First-principles data

sapphire (alumina), copper interstitial, total magnetization (μB): 0 for q = +1, 1 for q = 0 by HISS (remark: one charge is never the lowest (negative U); this method missed its lab check) => donor level (+/0) above Ev 8.53 eV, donor level (+/0) below Ec 0.92 eV
Si (silicon), indium–platinum complex (In_Si–Pt_Si), total magnetization (μB): 0 for q = +1, 1 for q = 0 by DD-r2SCAN => donor level (+/0) above Ev 0.39 eV, donor level (+/0) below Ec 0.76 eV